Relaxed structures from a DFT study of Nb at the coincidence interface of Mo(110) with β-Si3N4(0001)

They can include metastable forms and reference structures, such as a clean host or a free molecule. Learned potentials proposed many of the starting structures, and made any amorphous part.

A slab (Mo90N64NbSi48), relaxed in r2SCAN with the first 43 atoms held:
203
Lattice="0 7.7175 0 -13.6428 0 0 0 0 36.51" pbc="T T F"
N -2.222 1.028 15.489
N -11.529 1.501 15.456
N -6.637 1.457 15.515
Si -1.19 2.458 15.539
N -9.056 4.964 15.523
N -4.761 5.199 15.489
N -13.46 5.405 15.544
Si -8.401 1.648 15.637
Si -4.013 3.615 15.604
N -2.261 3.849 15.639
Si -1.586 5.47 15.646
Si -10.848 7.625 15.613
Si -7.99 6.339 15.655
N -9.079 0.025 15.752
Si -12.052 2.371 16.849
Si -2.784 0.249 16.934
Si -5.623 1.343 16.92
N -0.108 2.521 16.851
Si -5.175 6.053 16.932
N -4.514 7.683 16.855
N -8.998 2.539 17.006
N -4.45 2.666 16.996
N -11.335 4.028 17.02
Si -9.538 4.213 17.011
Si -12.49 5.491 16.966
N -6.906 6.341 17.044
N -11.491 6.929 17.059
N -2.11 6.243 17.164
Mo -10.009 7.399 18.808
Mo -0.08 2.378 18.908
Mo -10.734 2.497 18.911
Mo -8.019 2.453 18.875
Mo -2.741 2.455 18.899
Mo -0.84 5.131 18.929
Mo -3.559 5.167 18.913
Mo -12.633 7.645 18.93
Mo -7.268 7.608 18.887
Mo -5.392 2.706 18.978
Mo -6.336 5.132 18.998
Mo -1.684 7.586 19.049
Mo -4.545 7.692 19.109
Mo -11.815 4.852 19.179
Mo -9.018 5.067 19.243
Nb -0.044 1.016 6.524
N -2.312 4.271 6.611
N -9.244 0.085 6.69
Si -11.149 7.571 6.747
Si -0.707 3.512 6.77
N -4.905 5.317 6.847
N -1.743 7.64 6.8
N -6.722 1.463 6.92
N -9.178 4.977 6.926
N -11.763 1.448 7.043
Si -3.944 4.056 7.094
N -0.036 5.128 7.109
Si -1.607 5.876 7.124
Si -8.395 6.362 7.146
Si -8.315 1.464 7.15
N -4.579 0.054 8.193
Si -5.631 1.484 8.196
N -4.423 2.843 8.245
Si -5.371 6.15 8.211
Si -2.834 0.039 8.317
N -0.24 2.474 8.267
N -11.402 3.95 8.325
Si -9.632 4.123 8.283
N -7.136 6.409 8.343
N -11.481 6.749 8.344
Si -12.036 2.367 8.415
N -8.99 2.466 8.37
Si -12.476 5.318 8.368
N -2.301 6.163 8.648
N -2.264 0.971 9.703
N -6.59 1.526 9.746
Si -1.259 2.394 9.742
N -4.901 5.256 9.735
N -9.123 0.036 9.755
N -11.622 1.457 9.82
Si -8.369 1.655 9.814
Si -4.069 3.686 9.769
N -2.289 3.796 9.793
N -9.118 4.903 9.803
Si -8.08 6.325 9.829
Si -10.898 7.567 9.774
N -13.448 5.32 9.856
Si -1.573 5.384 9.942
N -4.572 0.002 11.173
Si -2.812 0.169 11.194
Si -5.614 1.433 11.184
Si -12.124 2.294 11.238
N -0.252 2.411 11.187
N -4.543 2.832 11.21
Si -9.633 4.081 11.24
Si -5.313 6.112 11.189
N -11.377 6.736 11.248
N -8.868 2.487 11.256
N -11.399 3.899 11.254
Si -12.435 5.323 11.268
N -7.074 6.322 11.251
N -2.068 6.294 11.329
N -2.288 1.023 12.627
N -6.601 1.465 12.644
Si -1.237 2.442 12.64
N -4.822 5.252 12.636
N -9.092 0.035 12.721
N -11.609 1.448 12.656
Si -8.363 1.642 12.701
Si -4.039 3.669 12.669
N -2.276 3.86 12.695
N -9.105 4.918 12.68
N -13.428 5.35 12.713
Si -8.048 6.33 12.714
Si -10.849 7.574 12.694
Si -1.558 5.467 12.758
N -4.566 -0.001 14.101
Si -2.807 0.192 14.078
Si -5.612 1.426 14.083
Si -12.104 2.327 14.062
N -0.226 2.45 14.062
N -8.86 2.485 14.147
N -4.526 2.81 14.111
Si -9.604 4.089 14.129
Si -12.421 5.355 14.133
Si -5.286 6.1 14.087
N -7.044 6.317 14.149
N -11.381 3.933 14.152
N -2.081 6.308 14.182
N -11.356 6.758 14.159
Mo -11.741 1.158 21.085
Mo -9.004 1.203 21.11
Mo -1.758 3.777 21.105
Mo -13.568 6.319 21.148
Mo -6.293 1.242 21.184
Mo -3.562 1.246 21.162
Mo -0.847 1.194 21.208
Mo -12.668 3.711 21.194
Mo -7.189 3.771 21.232
Mo -4.474 3.814 21.184
Mo -10.84 6.348 21.19
Mo -2.661 6.339 21.179
Mo -8.093 6.414 21.231
Mo -5.403 6.361 21.187
Mo -9.902 3.726 21.252
Mo -13.572 2.466 23.394
Mo -10.838 2.47 23.404
Mo -8.105 2.481 23.422
Mo -5.371 2.494 23.407
Mo -2.654 2.5 23.402
Mo -11.757 5.056 23.41
Mo -9.028 5.065 23.431
Mo -6.298 5.06 23.419
Mo -3.563 5.068 23.401
Mo -0.834 5.052 23.394
Mo -12.653 7.62 23.406
Mo -9.942 7.638 23.399
Mo -7.204 7.644 23.4
Mo -4.471 7.641 23.413
Mo -1.746 7.634 23.392
Mo -11.752 1.198 25.629
Mo -9.021 1.202 25.642
Mo -6.291 1.208 25.641
Mo -3.56 1.205 25.63
Mo -0.834 1.203 25.624
Mo -12.659 3.771 25.632
Mo -9.932 3.772 25.634
Mo -7.2 3.777 25.643
Mo -4.471 3.78 25.641
Mo -1.743 3.774 25.627
Mo -13.571 6.346 25.63
Mo -10.841 6.348 25.643
Mo -2.651 6.348 25.633
Mo -8.113 6.352 25.645
Mo -5.381 6.356 25.639
Mo -13.569 2.488 27.871
Mo -10.842 2.491 27.879
Mo -8.114 2.49 27.88
Mo -5.379 2.489 27.879
Mo -2.651 2.488 27.873
Mo -11.752 5.061 27.874
Mo -9.02 5.065 27.883
Mo -6.291 5.062 27.88
Mo -3.562 5.061 27.875
Mo -0.834 5.061 27.875
Mo -12.661 7.635 27.875
Mo -9.934 7.635 27.878
Mo -7.202 7.637 27.881
Mo -4.473 7.633 27.877
Mo -1.745 7.634 27.874
Mo -11.754 1.205 30.004
Mo -9.023 1.206 30.006
Mo -6.291 1.202 30.003
Mo -3.559 1.205 30.005
Mo -0.835 1.205 30.004
Mo -12.658 3.777 30.005
Mo -9.934 3.776 30.005
Mo -7.199 3.778 30.004
Mo -4.467 3.777 30.003
Mo -1.74 3.777 29.999
Mo -13.57 6.348 30.002
Mo -8.114 6.347 30.005
Mo -5.381 6.35 30.004
Mo -10.841 6.351 30.007
Mo -2.652 6.351 30.001

A slab (Mo90N64NbSi48, net moment 1 μB), relaxed in r2SCAN with the first 43 atoms held:
203
Lattice="0 7.7175 0 -13.6428 0 0 0 0 36.51" pbc="T T F"
N -2.222 1.028 15.489
N -11.529 1.501 15.456
N -6.637 1.457 15.515
Si -1.19 2.458 15.539
N -9.056 4.964 15.523
N -4.761 5.199 15.489
N -13.46 5.405 15.544
Si -8.401 1.648 15.637
Si -4.013 3.615 15.604
N -2.261 3.849 15.639
Si -1.586 5.47 15.646
Si -10.848 7.625 15.613
Si -7.99 6.339 15.655
N -9.079 0.025 15.752
Si -12.052 2.371 16.849
Si -2.784 0.249 16.934
Si -5.623 1.343 16.92
N -0.108 2.521 16.851
Si -5.175 6.053 16.932
N -4.514 7.683 16.855
N -8.998 2.539 17.006
N -4.45 2.666 16.996
N -11.335 4.028 17.02
Si -9.538 4.213 17.011
Si -12.49 5.491 16.966
N -6.906 6.341 17.044
N -11.491 6.929 17.059
N -2.11 6.243 17.164
Mo -10.009 7.399 18.808
Mo -0.08 2.378 18.908
Mo -10.734 2.497 18.911
Mo -8.019 2.453 18.875
Mo -2.741 2.455 18.899
Mo -0.84 5.131 18.929
Mo -3.559 5.167 18.913
Mo -12.633 7.645 18.93
Mo -7.268 7.608 18.887
Mo -5.392 2.706 18.978
Mo -6.336 5.132 18.998
Mo -1.684 7.586 19.049
Mo -4.545 7.692 19.109
Mo -11.815 4.852 19.179
Mo -9.018 5.067 19.243
Nb -0.248 1.153 6.419
N -2.348 4.336 6.618
N -9.179 0.078 6.737
Si -0.76 3.562 6.771
N -1.876 7.666 6.78
N -6.683 1.487 6.906
N -9.167 4.979 6.926
N -4.956 5.329 6.858
Si -10.987 7.544 6.878
N -11.858 1.303 6.956
Si -3.968 4.087 7.101
N -0.054 5.184 7.093
Si -1.641 5.932 7.118
Si -8.265 1.48 7.165
Si -8.34 6.334 7.168
N -4.596 0.065 8.223
Si -5.618 1.501 8.207
Si -5.365 6.164 8.237
Si -2.851 0.064 8.315
Si -12.078 2.301 8.332
N -0.239 2.522 8.274
N -4.422 2.861 8.251
N -11.412 3.896 8.257
Si -9.645 4.109 8.276
N -8.983 2.458 8.369
Si -12.483 5.281 8.356
N -7.126 6.411 8.376
N -11.426 6.687 8.369
N -2.298 6.195 8.662
N -2.274 0.993 9.705
N -6.594 1.536 9.749
Si -1.257 2.409 9.732
N -4.892 5.263 9.747
N -9.124 0.032 9.773
N -11.636 1.434 9.78
Si -8.37 1.651 9.826
Si -4.06 3.695 9.777
N -2.287 3.812 9.797
N -9.127 4.895 9.797
N -13.441 5.317 9.848
Si -8.086 6.318 9.847
Si -10.895 7.554 9.799
Si -1.572 5.398 9.94
N -4.572 0.007 11.181
Si -2.809 0.179 11.191
Si -5.613 1.438 11.188
Si -12.127 2.284 11.208
N -0.251 2.412 11.182
N -4.543 2.836 11.213
N -11.4 3.889 11.232
Si -9.638 4.076 11.239
Si -5.308 6.117 11.199
N -8.874 2.484 11.26
Si -12.437 5.312 11.265
N -7.075 6.316 11.261
N -2.059 6.305 11.331
N -11.377 6.725 11.26
N -2.288 1.028 12.629
N -11.61 1.446 12.641
N -6.602 1.467 12.646
Si -1.234 2.443 12.637
N -4.818 5.254 12.642
N -9.093 0.033 12.727
Si -8.365 1.639 12.706
Si -4.036 3.67 12.671
N -2.274 3.862 12.695
N -9.108 4.915 12.678
N -13.427 5.345 12.71
Si -8.05 6.327 12.721
Si -10.851 7.573 12.7
Si -1.557 5.469 12.757
N -4.565 0 14.103
Si -2.806 0.194 14.077
Si -5.611 1.426 14.084
Si -12.104 2.324 14.054
N -0.225 2.449 14.06
N -8.862 2.484 14.148
N -4.525 2.811 14.112
N -11.38 3.931 14.146
Si -9.605 4.088 14.129
Si -12.422 5.352 14.132
Si -5.284 6.102 14.09
N -7.043 6.316 14.151
N -2.079 6.309 14.182
N -11.358 6.757 14.161
Mo -11.741 1.157 21.085
Mo -9.004 1.202 21.11
Mo -1.759 3.776 21.105
Mo -13.568 6.318 21.148
Mo -6.294 1.241 21.183
Mo -3.562 1.245 21.162
Mo -0.847 1.193 21.208
Mo -12.669 3.71 21.193
Mo -7.19 3.77 21.232
Mo -4.474 3.813 21.184
Mo -10.841 6.347 21.19
Mo -2.662 6.338 21.179
Mo -8.094 6.413 21.231
Mo -5.404 6.361 21.187
Mo -9.903 3.725 21.252
Mo -13.573 2.464 23.394
Mo -10.84 2.468 23.404
Mo -8.106 2.479 23.422
Mo -5.373 2.493 23.407
Mo -2.656 2.498 23.402
Mo -11.759 5.054 23.41
Mo -9.029 5.063 23.431
Mo -6.299 5.059 23.419
Mo -3.564 5.067 23.401
Mo -0.835 5.051 23.394
Mo -12.655 7.618 23.406
Mo -9.943 7.636 23.399
Mo -7.205 7.642 23.4
Mo -4.473 7.64 23.413
Mo -1.747 7.632 23.392
Mo -11.754 1.195 25.629
Mo -9.023 1.2 25.642
Mo -6.293 1.205 25.641
Mo -3.562 1.203 25.629
Mo -0.836 1.2 25.624
Mo -12.661 3.769 25.632
Mo -9.934 3.77 25.634
Mo -7.202 3.774 25.643
Mo -4.473 3.777 25.641
Mo -1.744 3.772 25.627
Mo -13.573 6.343 25.63
Mo -10.843 6.346 25.643
Mo -8.115 6.35 25.645
Mo -2.653 6.345 25.633
Mo -5.382 6.354 25.639
Mo -13.571 2.485 27.871
Mo -10.844 2.488 27.879
Mo -8.116 2.487 27.879
Mo -5.381 2.486 27.878
Mo -2.653 2.485 27.873
Mo -11.754 5.058 27.874
Mo -9.023 5.062 27.882
Mo -6.293 5.059 27.88
Mo -3.564 5.058 27.875
Mo -0.836 5.058 27.875
Mo -12.663 7.632 27.875
Mo -9.937 7.631 27.878
Mo -7.204 7.634 27.881
Mo -4.475 7.63 27.877
Mo -1.748 7.631 27.874
Mo -11.756 1.201 30.003
Mo -9.026 1.203 30.006
Mo -6.293 1.199 30.003
Mo -3.562 1.201 30.005
Mo -0.837 1.202 30.003
Mo -12.661 3.774 30.005
Mo -9.937 3.772 30.005
Mo -7.202 3.774 30.004
Mo -4.47 3.774 30.003
Mo -1.742 3.774 29.999
Mo -13.572 6.345 30.002
Mo -10.844 6.348 30.007
Mo -8.117 6.344 30.005
Mo -5.383 6.346 30.004
Mo -2.655 6.347 30.001
